Calculated properties

When a shorted capacitor of polar (Pca21) ZrO2 (111) between Cr(111) electrodes (6 cation planes thick, bcc Cr strained to fit the film, abrupt single-domain model, polarization counted from cubic fluorite, at the interface that the polarization points away from) is calculated with r2SCAN+rVV10 (remark: not checked against measurements; the electrode is strained by up to 6.5%; an electrode reconstructed), the distance from the film's outermost cations to the electrode's first plane is 2.37 Å, the buckling of the electrode's first plane is 0.20 Å, the Bader charge of the nearer half of the electrode is 2.87 e/nm², the mean Bader charge of the film's outermost O is -1.34 e and the greatest height of the film's O beyond its outermost cations is 1.27 Å. We ran r2SCAN+rVV10 on (001)-oriented polar orthorhombic Hf0.5Zr0.5O2 (space group Pca2_1) between short-circuited tantalum-terminated TaN(111) electrodes (8 cation planes thick, ordered alloy, rock-salt TaN strained to fit the film, abrupt single-domain model, polarization counted from cubic fluorite, with 1/2 O removed for each outermost cation at its top interface, polarized away from the top interface, at the interface that the polarization points toward) (remark: not checked against measurements; an electrode reconstructed) and found that its distance from the film's outermost cations to the electrode's first plane is 2.56 Å, its buckling of the electrode's first plane is 0.38 Å, its Bader charge of the nearer half of the electrode is 1.42 e/nm², its mean Bader charge of the film's outermost O is -1.32 e and its greatest height of the film's O beyond its outermost cations is 1.02 Å. When a shorted capacitor of tetragonal (P4mm) BaTiO3 (001) between Pt(001) electrodes (17 cation planes thick, ending in TiO2, fcc Pt strained to fit the film, abrupt single-domain model, with Hf in place of all the outermost cations at its top interface, polarized toward the top interface, at the interface that the polarization points toward) is calculated with r2SCAN+rVV10 (remark: not checked against measurements), the distance from the film's outermost cations to the electrode's first plane is 2.16 Å, the buckling of the electrode's first plane is 0.00 Å, the Bader charge of the nearer half of the electrode is -1.99 e/nm², the mean Bader charge of the film's outermost O is -1.24 e and the greatest height of the film's O beyond its outermost cations is -0.34 Å. When the Ni(111)/Pca2_1-HfO2(111)/Ni(111) junction in short circuit (6 cation planes thick, fcc Ni strained to fit the film, abrupt single-domain model, polarization counted from cubic fluorite, at the interface that the polarization points away from) is calculated with r2SCAN+rVV10 (remark: not checked against measurements), the distance from the film's outermost cations to the electrode's first plane is 2.75 Å, the buckling of the electrode's first plane is 0.42 Å, the Bader charge of the nearer half of the electrode is 1.32 e/nm², the mean magnetic moment in the electrode's first plane is 0.74 μB, the mean Bader charge of the film's outermost O is -1.26 e and the greatest height of the film's O beyond its outermost cations is 1.26 Å. When (001)-oriented polar orthorhombic ZrO2 (space group Pca2_1) between short-circuited titanium-terminated TiC(111) electrodes (8 cation planes thick, rock-salt TiC strained to fit the film, abrupt single-domain model, polarization counted from cubic fluorite, at the interface that the polarization points toward) is calculated with r2SCAN+rVV10 (remark: not checked against measurements; the film became distorted at an interface; the film reconstructed here), the distance from the film's outermost cations to the electrode's first plane is 2.72 Å, the buckling of the electrode's first plane is 0.12 Å, the Bader charge of the nearer half of the electrode is 5.79 e/nm², the mean Bader charge of the film's outermost O is -1.40 e and the greatest height of the film's O beyond its outermost cations is 1.57 Å. When a ferroelectric Pca2_1 ZrO2(001) film sandwiched between W(110) electrodes under short-circuit conditions (8 cation planes thick, bcc W strained to fit the film, abrupt single-domain model, polarization counted from cubic fluorite, with 1/2 H added for each outermost cation at its top interface, polarized toward the top interface, at the interface that the polarization points away from) is calculated with r2SCAN+rVV10 (remark: not checked against measurements), the distance from the film's outermost cations to the electrode's first plane is 2.79 Å, the buckling of the electrode's first plane is 0.25 Å, the Bader charge of the nearer half of the electrode is 3.07 e/nm², the mean Bader charge of the film's outermost O is -1.26 e and the greatest height of the film's O beyond its outermost cations is 1.40 Å. We ran r2SCAN+rVV10 on (001)-oriented polar orthorhombic Hf0.5Zr0.5O2 (space group Pca2_1) between short-circuited titanium-terminated TiN(111) electrodes (8 cation planes thick, ordered alloy, rock-salt TiN strained to fit the film, abrupt single-domain model, polarization counted from cubic fluorite, with 1/2 O added and 1/2 H added for each outermost cation at its top interface, polarized away from the top interface, at the interface that the polarization points toward) (remark: not checked against measurements; the film became distorted at an interface; the film reconstructed here) and found that its distance from the film's outermost cations to the electrode's first plane is 2.63 Å, its buckling of the electrode's first plane is 0.17 Å, its Bader charge of the nearer half of the electrode is 5.89 e/nm², its mean Bader charge of the film's outermost O is -1.41 e and its greatest height of the film's O beyond its outermost cations is 1.54 Å. When the Pt(111)/wz-AlN(0001)/Pt(111) heterostructure under short-circuit conditions (8 cation planes thick, fcc Pt strained to fit the film, abrupt single-domain model, with 1/3 N removed for each outermost cation at its top interface, polarized toward the top interface, at the interface that the polarization points away from) is calculated with r2SCAN+rVV10 (remark: not checked against measurements; an electrode reconstructed), the distance from the film's outermost cations to the electrode's first plane is 2.62 Å, the buckling of the electrode's first plane is 0.34 Å, the Bader charge of the nearer half of the electrode is 1.04 e/nm², the mean Bader charge of the film's outermost N is -1.96 e and the greatest height of the film's N beyond its outermost cations is 0.50 Å.